Task: estimate the PBE result for Li₂ClI (R3̄m).
Answer: volume per atom 22.2 Å³ per atom

Q: What does PBE+U give for VCu₈O₆ (P6₃cm)?
A: The unit-cell edge length a is 6.150 Å and the lattice parameter c is 11.72 Å.